Simulation summary

| compound | space group | functional | remark | result |
|---|---|---|---|---|
| weberite-type TaY3O7 | #20 | HSE | - | calculated direct band gap 5.43 eV |
| Na3Sr2TaO6 | Fddd | r²SCAN | - | calculated direct band gap 4.53 eV |
| LiGeBO4 | I-4 | HSE | - | calculated direct band gap 7.06 eV |
| DyPoBr | Pmmn | HSE | 4f levels left out | calculated direct band gap 1.68 eV |
| CrP2O7 | #4 | HSE | - | calculated direct band gap 2.19 eV |
| NaAg23S8F8 | P1 | HSE | - | calculated direct band gap 1.38 eV |
| NaSbF4 (sodium tetrafluoroantimonate) | #14 | HSE | - | calculated direct band gap 5.72 eV |
| Zr3Sr4O10 | #42 | HSE | - | calculated direct band gap 5.19 eV; calculated band gap with SOC 4.85 eV |
| CdMgLi2As2 | #115 | HSE | - | calculated direct band gap 1.55 eV; calculated band gap with SOC 1.46 eV; ρ_calc 4.15 g/cm^3; signed distance to the hull of all other phases (positive above) 1 meV/atom |
| InAgLiF5 | #15 | HSE | - | calculated direct band gap 4.03 eV; calculated band gap with SOC 3.94 eV |
| RhSc3O6 | #206 | HSE | - | calculated direct band gap 3.13 eV |
| ZnWO4 | P2/c | r2SCAN+rVV10 | - | calculated direct band gap 3.32 eV |